Computed values

Crystal	Symmetry	Case	Theory	Result
Mg3ZrAu4	Im-3m	-	HISS+SOC	electronic density of states near the Fermi level (within about 0.2 eV) 0.458 states/eV per atom
BiPbAu	No. 216	-	PBEsol+SOC	bulk modulus B 65 GPa
RbCdInBr6	P312	-	r²SCAN	ΔE_f -1.38 eV/atom
InY3N	No. 221	on the lattice of Sc3InN	PBEsol	electronic density of states near the Fermi level (within about 0.2 eV) 0.281 states/eV per atom
RuWNbC3	No. 38	-	PET-MAD-S 1.6 (machine-learned potential)	bulk modulus B 271 GPa
Sb2O2Te	I4/mmm	-	rMS-RPBEl	ΔE_f -0.64 eV/atom
TiNb5	Cmmm	at 2.5 GPa	SevenNet-l3i5 (machine-learned potential)	V/N 17.8 Å3/atom
GaCu3	No. 225	-	HISS	electronic density of states near the Fermi level (within about 0.2 eV) 0.206 states/eV per atom; mean Fermi speed 15.30 10⁵ m/s
ZnBeSe2	No. 122	on the lattice of BeCdSe2	HSE06	computed minimum direct energy gap 2.888 eV
NbTa2CN2	No. 40	-	SevenNet-l3i5 (machine-learned potential)	lowest optical phonon frequency at Γ (imaginary shown as negative) 103.9 cm⁻¹
Cd4STe3	No. 12	-	PET-OMat-S (machine-learned potential)	G_Hill 20.78 GPa; isotropic Young's modulus in the Voigt–Reuss–Hill (VRH) scheme 54.04 GPa; isotropic Poisson ratio (VRH) 0.300; polycrystalline longitudinal sound velocity 3.308 km/s; transverse sound velocity v_t of the polycrystalline aggregate 1.768 km/s; θ_D from elastic constants 196.0 K
Rh2Sc2TeS	No. 115	-	PBEsol	ω_max(Γ) of the simulation cell 287.5 cm⁻¹; mixing enthalpy with respect to F-43m ScRhTe and F-43m ScRhS 49.75 meV per atom